{"formula": "monoclinic hafnium(IV) oxide", "sg": "P21/c", "case": "(W_Hf + H_i) complex, charge +1, spin 1, about C1 symmetry, nucleus: W with 7 O at 2.01 to 2.19 Å, part of the defect and with the most spin", "xc": "HSE", "remark": "transition-metal guests' couplings missed their lab check; much of the isotropic part may be the PAW potential's error; the PAW potential made test molecules' isotropic parts too large; the orbital term is left out, and may be large; the isotropic part lacks core polarization; in a test radical the isotropic part was over 25% off the all-electron value", "¹⁸³W hyperfine tensor principal value of smallest magnitude [MHz]": -159, "intermediate-magnitude principal value of A(¹⁸³W) [MHz]": -180, "largest-magnitude ¹⁸³W HFC principal component [MHz]": -200}